Simulation summary

| crystal | symmetry | functional | ρ(300 K) for 8 nm × 8 nm wire from r2SCAN [micro-ohm cm] |
|---|---|---|---|
| PdPtSi2 | P21/m | r2SCAN | 28.4 |
| tantalum niobium boride (TaNbB2) | No. 38 | r2SCAN | 23.5 |
| MgCu4In | F-43m | r2SCAN | 20.3 |
| YIrSi | Pnma | r2SCAN | 56.5 |
| Lu3SeS2 | No. 164 | r2SCAN | 64.2 |
| intermetallic Sc2CuAl3 | No. 166 | r2SCAN | 26.1 |
| TaCo2Al5 | I4/mmm | r2SCAN | 53.7 |
| NiRh2Ga3 | P4/mmm | r2SCAN | 42.0 |
| MgAg2Zn | Fm-3m | r2SCAN | 15.0 |
| zirconium oxide (Zr5O2) | No. 12 | r2SCAN | 62.8 |
| inverse perovskite Er3InN | - | r2SCAN | 51.2 |
| NiSbSe | P213 | r2SCAN | 71.5 |
| PdTe2 | P-3m1 | r2SCAN | 39.8 |
| scandium palladium germanide (ScPdGe) | No. 189 | r2SCAN | 37.8 |
| intermetallic Sc3Ni2In3 | No. 189 | r2SCAN | 22.0 |
| Th4GeAs3 | Cmmm | r2SCAN | 29.0 |